Crystal & Functional & Remark & Ideal work of separation (unrelaxed) [J/m2] & out-of-plane spacing between the 2D layer and the electrode [Å] & Work function Φ of the contact [eV] & Sheet-induced vacuum level shift [eV] \\
\hline
NiAl(110)/1L-Bi$_{2}$Se$_{3}$ contact & r²SCAN+rVV10 & the sheet didn't stay whole & 1.722 & 2.124 & 4.909 & -0.138 \\